Rh₂Ba₂N₃F₃ [Fmm2]; r²SCAN (remark: doubtful: it includes the strain energy of another functional's geometry); ΔEf: -1.4 eV atom⁻¹
Au₂Rb₅CsGe₈ [Pmm2], (001) biaxial strain, ε = -2.4%; GGA-PBEsol; cell length a: 6.782 Å; b: 12.02 Å; lattice constant c: 6.140 Å; crystallographic density Dx: 5.095 g/cm3; average distance from each atom to its closest neighbor: 2.864 Å; minimum first-shell distance around Cs: 3.480 Å
MnS [Cmc2₁]; GGA-PBEsol; ΔEf: -0.5 eV atom⁻¹ [experiment: MnS (cubic): formation enthalpy -214.2 kJ/mol (298 K)]
MoLi₃F₆ [Fm-3m], under 15 GPa pressure; rSCAN; calculated E_gap: 2.0 eV
CuNi₂Co [P4mm], (001) biaxial strain, ε = -2%; GGA-PBE; cell length a: 2.443 Å; lattice constant c: 7.340 Å; crystallographic density Dx: 9.091 g/cm3; average distance from each atom to its closest neighbor: 2.443 Å; minimum first-shell distance around Co: 2.443 Å; first-shell Co bond distance (max.): 2.574 Å
Ge₂InBiTe₅ [P-3m1]; rev-vdW-DF2; crystallographic density Dx: 6.720 g/cm3; average distance from each atom to its closest neighbor: 2.951 Å; cell length a: 4.260 Å; lattice constant c: 34.81 Å; Bi-site bond length averaged over the 6 nearest neighbours: 3.158 Å
ZnHgMgS₃ [P3m1]; SevenNet-l3i5 (machine-learned potential); mean atomic volume: 19 Å^3/atom
BeZnS2 [I-42d]; GGA-PBE; lowest optical phonon frequency at Γ (imaginary shown as negative): 110.5 cm⁻¹; mean high-frequency relative permittivity: 5.624; static refractive index n(0) averaged over directions: 2.372; linear birefringence (e-ray index minus o-ray index): -0.035
MnAuRb₂Cl₆ [P-3m1]; MACE-MPA-0 (machine-learned potential); mean atomic volume: 29 Å^3/atom
In2GaSc3N6 [Cm]; GGA-PBEsol; Sc-site bond length averaged over the 4 nearest neighbours: 2.089 Å
NaNCO [R3m], uniaxial strain ∥ [0001]: +2.4%; DFT-LDA; lowest optical phonon frequency at Γ (imaginary shown as negative): 124.7 cm⁻¹; mean high-frequency relative permittivity: 2.292; static refractive index n(0) averaged over directions: 1.514; linear birefringence (e-ray index minus o-ray index): 0.263 [experiment: unstrained NaNCO (F5_1 type, R3m): refractive index 1.627 (at 589 nm, along c)]
BiSbTe₂Se, sheet; HSE; calculated smallest direct gap: 1.308 eV
AlBNSb [Pmm2]; rev-vdW-DF2; calculated E_gap: 0.0 eV
GaAl2N3 [P3m1]; SevenNet-0 (machine-learned potential); bulk elastic modulus: 195 GPa
Rb₃HI₂ [P4/mmm]; PBE+D3 (remark: doubtful); hole effective mass (harmonic mean over directions): 3.724 mₑ
NbBSi2 [R3m], +3% biaxial strain in the (0001) plane; PET-OMAD-S (machine-learned potential); strain energy: 9.057 meV/atom; average of the two in-plane principal stresses (tension taken as positive): 3.163 GPa